lead selenide (100) (Fm-3m)/molybdenum ditelluride (0001) (P63/mmc), coincidence cell 2 by r2SCAN+rVV10 with HSE06 band edges -> valence band offset (PbSe relative to MoTe2) 0.487 eV, conduction band offset (PbSe relative to MoTe2) -0.411 eV
I-42m Ag2ZnSnS4(001) on F-43m BP(110) by r2SCAN+rVV10 with HSE06 band edges -> valence band offset (Ag2ZnSnS4 relative to BP) 0.482 eV, conduction band offset (Ag2ZnSnS4 relative to BP) -0.144 eV
tellurium (10-10) (P3121)/gallium nitride (100) (F-43m) by r2SCAN+rVV10 with HSE06 band edges -> valence band offset (Te relative to GaN) 1.80 eV, conduction band offset (Te relative to GaN) -0.789 eV
I41/amd HfSiO4(100) on P63/mmc MoSe2(0001) by r2SCAN+rVV10 with HSE06 band edges -> valence band offset (HfSiO4 relative to MoSe2) -3.66 eV, conduction band offset (HfSiO4 relative to MoSe2) 2.23 eV
cesium zirconium chloride (110) (Fm-3m)/copper indium diselenide (110) (I-42d) by r2SCAN+rVV10 with HSE06 band edges -> valence band offset (Cs2ZrCl6 relative to CuInSe2) -3.09 eV, conduction band offset (Cs2ZrCl6 relative to CuInSe2) 1.09 eV
lanthanum oxide (110) (Ia-3)/cadmium silicon arsenide (110) (I-42d) by r2SCAN+rVV10 with HSE06 band edges -> valence band offset (La2O3 relative to CdSiAs2) -2.68 eV, conduction band offset (La2O3 relative to CdSiAs2) 0.781 eV
indium vanadate (011) (Cmcm)/lanthanum yttrium oxide (110) (Pnma) by r2SCAN+rVV10 with HSE06 band edges -> valence band offset (InVO4 relative to LaYO3) -1.44 eV, conduction band offset (InVO4 relative to LaYO3) -3.15 eV
tin selenide (010) (Cmcm)/indium monoselenide (0001) (P-6m2) by r2SCAN+rVV10 with HSE06 band edges -> valence band offset (SnSe relative to InSe) 1.21 eV, conduction band offset (SnSe relative to InSe) 0.602 eV